Simulation summary

Formula	Space group	Case	Functional	Remark	Result	expt.
trigonal ScAlN<sub>2</sub>	P3m1	+1% (11-20) biaxial strain	OFR2	-	volume 12 Å³/atom	-
trigonal Hf<sub>2</sub>ZrS<sub>4</sub>Te<sub>2</sub>	P3m1	2 GPa	r2SCAN+D3(BJ)	-	change in volume -5.361 %	-
cubic Sr<sub>6</sub>ZrO<sub>8</sub>	Fm-3m	-	DFT-r2SCAN	-	lowest optical phonon at the zone centre (negative if imaginary) 71.02 cm⁻¹; mean lattice thermal conductivity at 300 K 5.086 W/(m K); mean lattice thermal conductivity at 300 K with a single isotope of each element 5.100 W/(m K)	-
cubic K<sub>3</sub>PS<sub>4</sub>	I-43m	-	DFT-PBEsol	-	static dielectric constant 9	-
hexagonal BaAu<sub>2</sub>	P6/mmm	-	DFT-HSE06	-	lowest optical phonon at the zone centre (negative if imaginary) 47.73 cm⁻¹	-
SrOF	C2/m	-	r2SCAN+D3(BJ)	without LO-TO splitting	highest zone-center phonon 883 cm-1	-
tetragonal CsKRb<sub>2</sub>Li<sub>4</sub>Te<sub>4</sub>	I4mm	-	PET-OMat-S (machine-learned potential)	-	volume 33 Å³/atom	-
hexagonal Na<sub>2</sub>AgAuTe<sub>2</sub>	P-6m2	-	DFT-HSE06	-	volume 27 Å³/atom	-
rhombohedral ScLiSTe	R-3m	-	DFT-PBEsol	-	bulk modulus 53 GPa	-
ZrTiAg	I4mm	+1% uniaxial strain along [100]	DFT-PBEsol	-	density of states within about 0.2 eV of the Fermi level 0.693 states/eV per atom; mean Fermi velocity 3.274 10⁵ m/s; energy relative to the unstrained cell 0.467 meV/atom; uniaxial stress, positive in tension 0.984 GPa	-
orthorhombic CoSi	Pnma	-	DFT-PBEsol	-	volume 11 Å³/atom	-
trigonal VHfS<sub>3</sub>Se	P3m1	-	r2SCAN+rVV10	-	formation energy -1.4 eV/atom	-
hexagonal YPd<sub>2</sub>Al<sub>3</sub>	P6/mmm	-	DFT-r2SCAN	-	volume 17 Å³/atom	-
rhombohedral Cd<sub>3</sub>Mg<sub>2</sub>SeTe<sub>4</sub>	R3m	-	DFT-PBEsol	without LO-TO splitting	highest zone-center phonon 276 cm-1	-
monoclinic InGa<sub>2</sub>AlSbP<sub>3</sub>	Pm	-	GFN1-xTB (tight binding)	-	shear modulus (Hill average) 29.71 GPa; Young's modulus (Hill average) 77.97 GPa; highest zone-centre vibration of the computed cell 394.1 cm⁻¹; Poisson's ratio (Hill average) 0.312; Vickers hardness (empirical estimate) 4.486 GPa; longitudinal speed of sound in a polycrystal 5.020 km/s	-
orthorhombic Cs<sub>2</sub>AuAs	Cmcm	-	DFT-r2SCAN	-	hole mass (harmonic mean over directions) 0.993 m_e	-
trigonal Mo<sub>2</sub>C	P-3m1	-	MACE-MPA-0 (machine-learned potential)	-	formation energy -0.1 eV/atom	Mo2C (phase not stated): formation enthalpy = -10.9 kcal/mol (298 K)
MgTiRhTl	F-43m	-	DFT-PBEsol	doubtful	static dielectric constant 45	-
Al2GaB2P5	Cm	+1.5% uniaxial strain along [010]	DSH	-	calculated smallest direct gap 1.406 eV	-
monoclinic ScAg<sub>3</sub>As<sub>2</sub>O<sub>8</sub>	C2/m	uniaxial strain ∥ [010]: +3%, transverse dimensions constant	DFT-PBEsol	without LO-TO splitting	highest zone-center phonon 805 cm-1	-
hexagonal In<sub>2</sub>O<sub>3</sub>	P6<sub>3</sub>/mmc	-	DFT-PBEsol	-	lowest optical phonon at the zone centre (negative if imaginary) 66.50 cm⁻¹	-
tetragonal InGaTe<sub>2</sub>	I4/mcm	uniaxial strain ∥ [100]: -1.5%, transverse dimensions constant	BEEF-vdW	-	energy relative to the unstrained cell 0.895 meV/atom; uniaxial stress, positive in tension -0.487 GPa	-
ordered In0.25Ga0.25Al0.5Sb0.75As0.25	Cm	-	DFT (LDA)	-	hole mass (harmonic mean over directions) 0.105 m_e	-
MoNb5N6	P-6m2	-	DFT-r2SCAN	-	density 8.452 g/cm³; mean distance to the nearest neighbour 2.195 Å; lattice constant a 2.959 Å; lattice constant c 16.71 Å; mean distance from the Mo site to its 6 nearest neighbours 2.170 Å	-